We ran harmonic transition-state theory on rev-vdW-DF2 on the reaction Sc(acac)3* → Sc(CH3C(O)CHC(CH2)O)(acac)2* + H* on Al/Sc-terminated Al3Sc(111) precovered with 4.9 CH3 per nm² (2.03 nm² cell, acac: acetylacetonate) (remark: this method missed its lab check on clean surfaces' barriers; any barrier to entering the layer is left out; may be too fast, as any rise to the separated fragments isn't counted) and found that its log10 of the reactive sticking probability at 300 °C, assuming no blocking by the layer is -5.4.
We ran harmonic transition-state theory on r2SCAN+rVV10//rev-vdW-DF2 on N2H4(ad) → 2 NH2(ad) on Rh(111) (CO precoverage: 9.9 nm⁻²) (cell cross-section 1.01 nm^2) (remark: the same calculation in rev-vdW-DF2 missed its lab check on clean surfaces' barriers; any barrier to entering the layer is left out; the slab's lower magnetic state isn't used) and found that its log10 of the reactive sticking probability at 300 °C, assuming no blocking by the layer is 0.0.
We ran harmonic transition-state theory on optB88-vdW//rev-vdW-DF2 on the reaction Mo(PhEt)2* → Mo(PhEt)* + PhEt* on Mo(110) precovered with 0.6 PhEt per nm² (1.75 nm² cell, PhEt: ethylbenzene) (remark: the same calculation in rev-vdW-DF2 missed its lab check on clean surfaces' barriers; the path may rise further; any barrier to entering the layer is left out; only an estimate, as no saddle converged; may be too fast, as any rise to the separated fragments isn't counted) and found that its log10 of the reactive sticking probability at 300 °C, assuming no blocking by the layer is 0.0.
We ran harmonic transition-state theory on rev-vdW-DF2 on the reaction RuOF4* → RuOF3* + F* on Ru(0001) precovered with 7.9 NH per nm² (1.02 nm² cell) (remark: this method missed its lab check on clean surfaces' barriers; the barrier may be too high, as the path starts above the reactants' lowest state; the layer rearranges into a higher form than its reference, and a lower one may exist; may be too fast, as any rise to the separated fragments isn't counted) and found that its log10 of the reactive sticking probability at 300 °C, assuming no blocking by the layer is 0.0.
When the reaction Si3H8* → SiH3SiH2SiH2* + H* on Ru/Si-terminated CsCl-type RuSi(110) precovered with 7.2 Cl per nm² (cell cross-section 0.97 nm^2) is calculated with harmonic transition-state theory on r2SCAN+rVV10//rev-vdW-DF2 (remark: the same calculation in rev-vdW-DF2 missed its lab check on clean surfaces' barriers; the barrier may be too high, as the path starts above the reactants' lowest state; the saddle has no imaginary mode on a rigid slab; the surface itself rearranges; the layer rearranges into a higher form than its reference, and a lower one may exist; any barrier to entering the layer is left out; the saddle is mainly another motion than the bond's breaking), the log10 of the reactive sticking probability at 300 °C, assuming no blocking by the layer is 0.0.
When the reaction Ti(N(CH3)2)2Cl2* → Ti(CH3NCH2)(N(CH3)2)Cl2* + H* on Si-terminated C54-TiSi2(111) precovered with 17.6 Ti per nm² (cell cross-section 1.36 nm^2) is calculated with harmonic transition-state theory on RPBE//rev-vdW-DF2 (remark: may be too fast, as any rise to the separated fragments isn't counted), the common logarithm of the reaction probability per molecule striking the surface from the gas at 300 °C is 0.0.
We ran harmonic transition-state theory on optB88-vdW//rev-vdW-DF2 on Si3H8* → SiH3SiHSiH3* + H* over Si-terminated TaSi2(10-12) in the presence of 7.9 CH3O per nm² (cell cross-section 1.53 nm^2) (remark: the same calculation in rev-vdW-DF2 missed its lab check on clean surfaces' barriers; the layer has a lower arrangement that the search missed; the surface itself rearranges; counts from the reactant's rearranged layer; the top may be too high, as its layer is in a higher form than the reactant's; the search may have missed a lower arrangement of the layer; may include a further rebuilding of the surface; getting through the layer probably has a higher barrier; only an estimate, as no saddle converged; further bonds break past the saddle) and found that its log10 of the reactive sticking probability at 300 °C, assuming no blocking by the layer is -17.2.
We ran harmonic transition-state theory on RPBE//rev-vdW-DF2 on the reaction Ir(cod)(Cp)* → Ir(cyclo[CCH2CH2CHCHCH2CH2CH])(Cp)* + H* on Ir(111) precovered with 1.2 (Cp) per nm² (1.61 nm² cell, cod: 1,5-cyclooctadiene) (remark: any barrier to entering the layer is left out; may be too fast, as any rise to the separated fragments isn't counted) and found that its log10 of the reactive sticking probability at 300 °C, assuming no blocking by the layer is -17.9.
We ran harmonic transition-state theory on RPBE//rev-vdW-DF2 on the reaction Pt(CH3)2(CO)2* → Pt(CH3)(CO)2* + CH3* on Si-terminated PtSi(011) (axes b < a < c) precovered with 15.8 Si per nm² (cell cross-section 1.58 nm^2) (remark: the barrier may be too high, as the path starts above the reactants' lowest state; the surface itself rearranges; the search may have missed a lower arrangement of the layer; may be too fast, as any rise to the separated fragments isn't counted) and found that its common logarithm of the reaction probability per molecule striking the surface from the gas at 300 °C is -13.3.
When the Si2H6* → 2 SiH3* reaction on silicon-terminated tetragonal MoSi2(112) precovered with 19.4 molybdenum atoms per nm² (cell cross-section 1.24 nm^2) is calculated with harmonic transition-state theory on r2SCAN+rVV10//rev-vdW-DF2 (remark: the same calculation in rev-vdW-DF2 missed its lab check on clean surfaces' barriers; the surface itself rearranges; the layer rearranges into a lower form than its reference; the path may rise further; only an estimate, as no saddle converged; further bonds break past the saddle), the common logarithm of the reaction probability per molecule striking the surface from the gas at 300 °C is 0.0.
We ran harmonic transition-state theory on r2SCAN+rVV10//rev-vdW-DF2 on the reaction Co(iPr-amd)2* → Co(iPr-amd)* + iPr-amd* on Co/Si-terminated CoSi(100) precovered with 10.2 H per nm² (1.56 nm² cell, iPr-amd: N,N'-diisopropylacetamidinate) (remark: the same calculation in rev-vdW-DF2 missed its lab check on clean surfaces' barriers; the energy of spin polarization is rev-vdW-DF2's; only an estimate, as no saddle converged; the slab's lower magnetic state isn't used; may be too fast, as any rise to the separated fragments isn't counted; may be bound too weakly, as this method favours another spin) and found that its log10 of the reactive sticking probability at 300 °C, assuming no blocking by the layer is 0.0.
When the reaction Ru(C6H6)(chd)* → Ru(cyclo[CH2CHCHCHCHCH])(C6H6)* + H* on Al-terminated RuAl(100) precovered with 16.1 H per nm² (1.61 nm² cell, chd: 1,3-cyclohexadiene) is calculated with harmonic transition-state theory on rev-vdW-DF2 (remark: this method missed its lab check on clean surfaces' barriers; any barrier to entering the layer is left out; DFT didn't follow the whole path; may be too fast, as any rise to the separated fragments isn't counted), the log10 of the reactive sticking probability at 300 °C, assuming no blocking by the layer is -6.2.